Formula	System	Method	Mean bond length from Al to the ligand's sulfuryl O [Å]	Mean bond length from Al to water [Å]	Number of hydrogen bonds donated to the outer waters	Number of hydrogen bonds accepted from the outer waters
[Al(CH$_{3}$O$_{3}$S)(H$_{2}$O)$_{5}$]²⁺ in aqueous solution	octahedral, singlet, ligand bound by 1 sulfuryl O; ligand, in any protonation state: methanesulfonate	B3LYP-D4/C-PCM with 12 explicit outer waters	1.893	1.911	9	2